First-principles data

With OFR2, we obtain for ZrVB4 (zirconium vanadium boride) (P6/mmm, #191) a reflectance at 589 nm of 51.18 %, an index of refraction n for 589 nm light of 2.751, an extinction coefficient κ (λ = 589 nm) of 2.910, an index of refraction n for 193 nm light of 2.326 and an extinction coefficient κ (λ = 193 nm) of 1.786.

With MACE-MPA-0 (machine-learned potential), we obtain for Sn_Si (site 2 of 2) in Mg3Y2Si3N8 (Pm, #6) (1 in 6) an energy of substitution of 3.40 eV.

With DFT (PBEsol), we obtain for intermetallic Ni7PtCu (Fmm2, #42) a calculated energy band gap of 0.00 eV.

With PBEsol0, we obtain for neutral Kr_i in K2ZnO2 (potassium zinc oxide) (Ibam, #72) (30-atom cell) a calculated width of the largest electronic gap close to EF of 4.423 eV and a calculated energy gap between occupied and unoccupied states of 4.423 eV.

Calculations on Sr4Pd8BiSb3 (strontium palladium bismuth antimonide) (Fmm2, #42) with BEEF-vdW (remark: doubtful: it includes the strain energy of another functional's geometry) yield a ΔE_mix vs. Pmmn SrPd2Bi and Pmmn SrPd2Sb of 0.275 meV/atom.

With rMS-RPBEl, we obtain for SnNb2MoS8 (tin niobium molybdenum sulfide) (P3m1, #156) a DOS within ~0.4 eV of EF of 0.275 states/eV per atom, a DOS spin polarization near EF of -28.42 % and a max. atomic spin moment ms of 0.469 μB.

With r2SCAN+SOC, we obtain for Pt_Pd in Pd3Te8 (palladium telluride) (R-3, #148) (1 in 9) (remark: doubtful: it includes the strain energy of another functional's geometry) an energy of substitution of -0.01 eV.

Calculations on a neutral Hf vacancy in a sheet of HfSe3 (32-atom cell) with DFT (r2SCAN) (remark: doubtful) yield an E_vac − EF of 5.61 eV.

Calculations on Mn substituting for Cr in CrCu7 (Fm-3m) (1 in 4) with DFT (r2SCAN) yield an energy of substitution of -0.57 eV.

With DFT (r2SCAN), we obtain for Pb3TeO4I2 (Amm2, #38) (remark: doubtful) a mh* (harmonic average over directions) of 0.839 m_0.

Calculations on a (0001) thin film of intermetallic Ta2Nb5 (about 13 Å thick ({111} on the underlying cubic axes)) with DFT-LDA yield a calculated energy band gap of 0.00 eV.

With PET-OMat-S (machine-learned potential), we obtain for MoPt5 (P-62m) a volume of 15.5 Å³/atom.

With hybrid DFT (HSE06), we obtain for a (101) film of Mg3Zr4 (about 9 Å thick ({771} on the underlying cubic axes), with In for the outermost Mg) an E_vac − EF of 3.45 eV.

Calculations on intermetallic CaCuIn2 (Cmcm, #63) with DFT (r2SCAN) yield a DOS within ~0.4 eV of EF of 0.306 states/eV per atom.

Calculations on a (100) thin film of intermetallic NbNi8 (about 11 Å thick ({110} on the underlying cubic axes), with Co for the outermost Ni) with DFT-LDA yield an E_vac − EF of 4.42 eV.

With DFT (r2SCAN), we obtain for an isolated sheet of CoCl3 (cobalt chloride) (P-31m, #162) (2 layers) an electron affinity of 5.41 eV.